Computed values

GGA-PBE gives CaRh2O4 (space group Fd-3m) a static relative permittivity of 11.3.
GGA-PBEsol gives the (100) facet of KAgTe (space group P4/nmm) (7.1 Å thick film) a surface energy of 0.28 J m-2.
GGA-PBE gives the (100) surface of LiYAlSi2 (space group Imm2) (8.1 Å film) a surface energy of 0.98 J m-2.
GLLB-SC gives Hg4TiGeSe8 (space group C2) a computed widest band gap in the vicinity of the Fermi level of 1.456 eV and a computed HOMO-LUMO gap of 1.456 eV.
GGA-PBEsol gives the Bi(Hg) defect (site 1 of 4) in ordered HgSe0.75Te0.25 (space group P3m1) (1 out of 16) a ΔE_sub of 0.74 eV.
MACE-MPA-0 (machine-learned potential) gives the (111) facet of antifluorite K2S (16.6 Å thick film) a surface energy of 0.19 J m-2.
GGA-PBE predicts that N substituting for O (next to 1 Ga and 3 Mg) in AlGaMgO4 (space group R3m) (6.25% N) has a computed widest band gap in the vicinity of the Fermi level of 1.920 eV and a computed HOMO-LUMO gap of 0.000 eV.
PBE+D3(BJ) gives a two-dimensional structure of Bi2Sb2Se3Te3 (space group Cm) (1 layer thick) (remark: doubtful) an ionization potential of 5.60 eV.
DFT-LDA predicts that the Ge(Si) defect (site 4 of 4) in ordered Zr0.5Ti0.5Si2 (space group Amm2) (1 out of 20) has a D(E) averaged from about 0.4 eV below to about 0.4 eV above E_F of 0.297 states/eV per atom.
GGA-PBEsol predicts that TiPtSi2 (space group Pm) has a length of lattice vector a of 5.590 angstrom, a length of lattice vector b of 3.374 angstrom and a c of 12.86 angstrom.
PW91 gives the (001) facet of B33 ZrNi (12.2 Å thick film) a D(E) averaged from about 0.2 eV below to about 0.2 eV above E_F of 0.847 states/eV per atom.
GGA-PBEsol predicts that SnGeSi10 (space group Pm) has a density of 3.066 g/cm^3, an average nearest-neighbor distance of 2.375 angstrom, a length of lattice vector a of 5.537 angstrom, a length of lattice vector b of 3.921 angstrom, a c of 11.78 angstrom and a cell angle beta (conventional cell) of 90.07 deg.